RPBE//r²SCAN+rVV10 gives the etch step (*Si)3SiH + NH3(g) → (*Si)2SiH(NH2) + *SiH (NH3 breaking the Si-Si back bond) on H-terminated Si(111) with one H per top-layer Si atom (1.15 nm² surface cell) (remark: not checked against measurements) an adsorption energy E_ads prior to reaction, with negative values for exothermic adsorption of 0.09 eV, a reaction energy ΔE_r from the isolated reactants to the product of 1.21 eV and a lowest reaction energy found among the sites, separated reactants to product of 1.10 eV.
RPBE//r²SCAN+rVV10 predicts that the reaction O-SiMe2(NMe2)* + O3 → O-SiMe(NMe2)(CH2-OOOH)* (oxidant's insertion; following O-H* + SiMe2(NMe2)2 → O-SiMe2(NMe2)* + HNMe2; the grafted Si is bonded to one O of the surface) on hydroxylated (101) surface of α-cristobalite SiO2, 4.9 OH nm⁻², all single silanols (1.63 nm² surface cell) (remark: not checked against measurements; an electron probably moves on adsorption; the surface has already gained unpaired spins) has an E_ads of the unreacted molecule (negative = bound) of -0.09 eV.